Simulation summary

Compound, Space group, Case, Method, Remark, Result
surface reaction AlHCl2_ads → AlHCl_ads + Cl_ads on single-crystal W(110), -, -, rev-vdW-DF2, this method missed its lab check, activation barrier relative to the adsorbed reactant 0.01 eV; transition-state energy referenced to the vapour-phase reactant -2.96 eV
"amorphous Si2N2O surface (NH2: 1.7 nm⁻², OH: 3.4 nm⁻², NH: 3.4 nm⁻²) with adsorbed PH3", -, "non-dissociative adsorption, θ = 0.85 nm⁻²", r2SCAN+rVV10, "one small patch, and a learned potential made the glass; the surface is metastable, as it has a lower form", smallest interatomic distance between non-bonded adsorbate P and surface H atoms 2.81 Å; largest adsorption-induced change in P-H bond length -0.004 Å
unsupported ultrathin film of rutile-phase TiO2 (P42/mnm) consisting of 4 cation planes parallel to (110), -, "2×1 in-plane cell, uptake of 4 HF per face per 38 Å²", r2SCAN+rVV10, not checked against measurements, "average Bader charge per cation in cation layer 1 from each surface, both sides averaged 2.39 e; average Bader charge per cation in cation layer 2 from each surface, both sides averaged 2.36 e"
hydroxylated m-HfO2(-111) with terminal and bridging OH coverages of 2.3 and 2.3 nm⁻², -, "Si atom (bonded to 3 O and C, and to O of the surface) of intact adsorbed (3-aminopropyl)triethoxysilane, areal coverage of 0.76 per square nanometer", HSE06 ΔSCF on r2SCAN+rVV10 geometries, "its lab check passed, but had no case like this; partly dissociated, with a bond stretched by over 18%; a bond of the surface opens", "Si 2p3/2 core-level binding energy (CLBE, from the surface's pre-adsorption vacuum level, aligned to one measured peak) 106.74 eV"
amorphous Al2O3 with 7.2 OH per nm², -, "inhibitor layer of CF3COOH (bound by CF3COOH + OH* → C2O2F3* + H2O), 1.11 nm² cell", rev-vdW-DF2//r2SCAN+rVV10, r2SCAN+rVV10 missed its lab check on layers' densities and losses; one patch of a glass that a learned potential made; the slab has a lower form, "ΔE_rxn per added molecule, 0 → 0.9 nm⁻² -0.84 eV; ΔE_rxn per added molecule, 0.9 → 1.8 nm⁻² -0.84 eV; ΔE_rxn per added molecule, 1.8 → 2.7 nm⁻² -0.31 eV; ΔE_rxn per added molecule, 2.7 → 3.6 nm⁻² -0.17 eV; ΔE_rxn per added molecule, 3.6 → 4.5 nm⁻² 0.30 eV"
AlN (aluminium nitride), P63mc, "ordered substitutional alloy with Fe occupying 1/8 of the Al sites, wurtzite phase, neutral Al7FeN8 cell with P3m1 symmetry, under uniaxial tensile stress in the [0001] direction", r²SCAN, -, total magnetization per 16-atom cell under 0% tensile strain 5 μB; total magnetization per 16-atom cell under 1% tensile strain 5 μB; total magnetization per 16-atom cell under 2.5% tensile strain 5 μB; total magnetization per 16-atom cell under 5% tensile strain 5 μB; total magnetization per 16-atom cell under 7.5% tensile strain 5 μB; total magnetization per 16-atom cell under 10% tensile strain 5 μB
electron-induced dipolar dissociation (DD) of an isolated ZrH molecule into Zr⁺ and H⁻, -, -, PBE0-D3(BJ)//ωB97X-D3(BJ), not checked against measurements; a ground state's spin is unsure; an atom's spin-orbit lowering may be too small, 0 K thermochemical threshold energy 8.55 eV
amorphous InGaZnO4 of low density (5.53 g/cm³), -, "In atom (bonded to 4 O; to 5 O without the defect; 2.06 Å from the defect) at an O vacancy (charge 0; the missing O was bonded to 1 In, 1 Ga and 1 Zn; nearest metals Ga at 1.5 Å, Zn at 1.7 Å, In at 2.1 Å, Ga at 2.8 Å and Ga at 3.3 Å)", r²SCAN, "such values missed their lab check, which had only other elements; a learned potential made the glass", ¹¹⁵In C_Q 167 MHz; quadrupolar asymmetry 0.11